Compound	Space group	Case	Theory	Remark	Result
a-InGaZnO (In:Ga:Zn = 3:1:2) with one O atom replaced by N	-	O site, d(In–O) = 2.07, 2.13, 2.15 Å in the defect-free cell	DD-PBE0	a learned potential made the glass; not checked against measurements, and a related check on crystals missed; a single hole may be bound too weakly; one site in one model; includes a lasting rearrangement of the glass	(+/0) CTL below the CBM 0.93 eV; (+/0) CTL above the VBM 2.17 eV
GaMe3 adsorbed on dried amorphous SiO2, with strained, exposed Si and 1.4 free OH per nm²	-	coverage 0.69 per nm², reacted: split into GaC2H6 (on O) and CH3 (on Si), 1 Ga-C bond opened	RPBE-D3//r2SCAN+rVV10	the same calculation in r2SCAN+rVV10 missed its lab check; one small patch, and a learned potential made the glass; the surface is metastable, as it has a lower form; other products may be lower	reactive adsorption energy relative to the gas-phase molecule (negative = exothermic) -2.90 eV
a 5-layer stack of WSe2 in AbA CaC AbA BcB CaC stacking	-	sites lettered from the bottom, anions in capitals	r2SCAN+rVV10	not checked against measurements	VBM at Γ relative to the vacuum level above -5.141 eV; VBM weight on layer 1 from the bottom 1 %; VBM weight on layer 2 from the bottom 9 %; VBM weight on layer 3 from the bottom 30 %; VBM weight on layer 4 from the bottom 44 %; VBM weight on layer 5 from the bottom 16 %
a-Ga-Zn-O (cation ratio Ga:Zn = 5:1)	-	O atom (bonded to 3 Ga; 3.54 Å from the defect) at an O vacancy holding one H (charge +1; as H on metal; the missing O was bonded to 3 Ga; nearest metals Ga at 1.8 Å, Ga at 2.2 Å, Ga at 2.4 Å, Ga at 3.3 Å and Ga at 3.5 Å)	LAK on r2SCAN geometries	such values missed their lab check; a learned potential made the glass	¹⁷O C_Q 5.62 MHz
one Bi atom on a free-standing graphene membrane from which one C atom has been removed	-	-	r2SCAN+rVV10	this method missed its lab check	E_ads at the most favorable site, referenced to the isolated atom, positive for binding 3.99 eV; transition-state energy for penetration relative to the free atom 3.35 eV; adsorption energy at the most stable site relative to bulk Bi, negative if more stable than the bulk -1.44 eV; energy relative to bulk Bi at the transition state for passing through 5.90 eV; ΔE_min (ref. adatom on pristine sheet) -3.81 eV; relative energy of the pass-through transition state (zero: adatom on pristine sheet) 3.53 eV
alpha-Al2O3	-	(Vac_O–C_O) defect complex, charge -1, spin 1/2, about C1 symmetry, nucleus: Al with 5 O at 1.85 to 1.99 Å, 3.27 Å from the atom with the most spin	HSE06	the isotropic part lacks core polarization	smallest-magnitude principal component of A(²⁷Al) 194 MHz; ²⁷Al principal hyperfine constant A_ii (middle in magnitude) 194 MHz; largest-magnitude principal value of the ²⁷Al hyperfine tensor 230 MHz
reaction Ru(dmbd)* + O* → Ru(CH3C(CH2)C(CH2)CH2)* + OH* on Ru(10-15)	-	dmbd: 2,3-dimethylbutadiene	harmonic transition-state theory on rev-vdW-DF2	this method missed its lab check on barriers	log10 of the forward rate constant in s⁻¹ at 200 °C, per site at unit coverages -1.1; log10 of the forward rate constant in s⁻¹ at 300 °C, per site at unit coverages 1.3; log10 of the forward rate constant in s⁻¹ at 400 °C, per site at unit coverages 3.0; lg(k_rev/s⁻¹) at 300 °C, site-normalised, unit coverages -0.2
a-Si3N4 surface bearing 4.3 NH2 groups and 4.3 NH groups per nm²	-	reaction N-H* + Mo(cht)(CO)3 → N-Mo(CO)3(cht·H)* (Mo(cht)(CO)3 = tricarbonyl(cycloheptatriene)molybdenum), A = 1.16 nm² per cell	optB88-vdW//r2SCAN+rVV10	not checked against measurements; its edge-sharing tetrahedra may be unusually reactive; one patch of a glass that a learned potential made; the slab has a lower form	reaction energy to the adsorbed products, relative to the separated reactants 0.13 eV
Cu	Fm-3m	O_i, most favorable position, O 6-fold coordinated by Cu, with respect to O in gaseous O2	RPBE on rescaled r2SCAN geometries	the same calculation in r2SCAN missed its lab check on heats of solution	energy of solution ΔE_sol (ZPE not included) 0.46 eV; E_sol incl. r2SCAN ZPE 0.49 eV
FSG dielectric (SiOF) with [F] = 7 at.% (Si36F8O68)	-	one triplet O2 molecule, most stable site in a single supercell, center 3.02 Å from the nearest unperturbed host atom, shortest guest–host distance d(O–F) = 2.91 Å	r2SCAN on r2SCAN+rVV10 geometries	not checked against measurements; the glass is a bond-switching model; the search can miss sites where the gas takes an electron or reacts	binding energy of the dissolved species in the host (free gas as zero, negative if bound) -0.11 eV
the (334)[1-10] symmetric tilt grain boundary in β-Sn	-	-	RPBE	not checked against measurements; a lower structure may exist; the work of separation may be too high; the boundary is a wide layer	separation work 0.43 J/m2
(001) surface of SnF4	-	reaction Sn* + 4 F* + HCOOH(g) → Sn vacancy + SnF3(HCOO)(g) + HF(g) at a top Sn atom (originally bonded to 6 F), surface area of 1.65 nm² per cell	ωB97M-V//r2SCAN+rVV10	r2SCAN+rVV10 missed its lab check on which materials etch	overall reaction energy per atom removed 4.12 eV
CH3CH2C* → CH3CHC* + H* on N/Ti-terminated TiN(100)	-	-	harmonic transition-state theory on r2SCAN+rVV10//rev-vdW-DF2	the same calculation in rev-vdW-DF2 missed its lab check on barriers	200 °C forward rate constant, log10(k/s⁻¹) 3.7; 300 °C forward rate constant, log10(k/s⁻¹) 5.3; 400 °C forward rate constant, log10(k/s⁻¹) 6.4; lg(k_rev/s⁻¹) at 300 °C, site-normalised, unit coverages 8.3
reaction of SiF3-OPO(OH)2 (phosphosilicate glass model cluster) with OH⁻ in water to break the Si–O bond	-	explicit solvation by 3 further H2O, 1 mol dm⁻³ etchant, by an associative mechanism	LC-ωPBE-D3(BJ)/SMD//B3LYP-D4	this method missed its lab check	free energy of the pre-reaction complex with respect to the isolated reactants at 25 °C -86.9 kJ mol⁻¹; Gibbs free energy difference ΔG at 25 °C of transition state 1 (Si-O formation accompanied by H transfer) with respect to the sum of the isolated reactants -80.7 kJ mol⁻¹; ΔG_IM relative to the sum of the isolated reactants (adduct intermediate, T = 25 °C) -131.7 kJ mol⁻¹; G(TS2) − G(separated reactants) for the Si–O bond-breaking step at 25 °C -99.0 kJ mol⁻¹; Gibbs free energy change from the separated reactants to the product complex at 25 °C -129.4 kJ mol⁻¹
amorphous Ga-Zn oxide (Ga:Zn = 2:1)	-	Ga atom (neighbours O at 1.83, 1.87, 1.89 and 1.96 Å; nearest metal Zn at 2.76 Å; 1.63 Å from the defect) at an O vacancy (charge +1; the missing O was bonded to 3 Ga; nearest metals Ga at 1.6 Å, Ga at 1.8 Å, Ga at 1.9 Å, Ga at 3.3 Å and Zn at 3.5 Å)	r2SCAN	not checked against measurements; a learned potential made the glass; it may ionize in a larger cell; this method's Ga and In couplings were 30 to 70% too small in two measured radicals; the isotropic part lacks core polarization; this form is never the stable one in HSE06	Fermi contact term of the ⁶⁹Ga nucleus 467 MHz; smallest-magnitude ⁶⁹Ga A-tensor principal value 447 MHz; principal ⁶⁹Ga hyperfine coupling constant of intermediate magnitude 450 MHz; largest-magnitude principal component of the gallium-69 hyperfine interaction 504 MHz
Pca2_1 ZrO2:(La,Ce) with 6.25% La and 3.12% Ce on the cation sublattice and 1.56% charge-compensating V_O on the O sublattice	-	zero stress, one Zr29La2CeO63 SQS supercell, best unconstrained minimum-energy path found for switching 32 f.u.	r2SCAN+rVV10	not checked against measurements; the saddle is unconfirmed	barrier height for polarization switching 26.5 meV per formula unit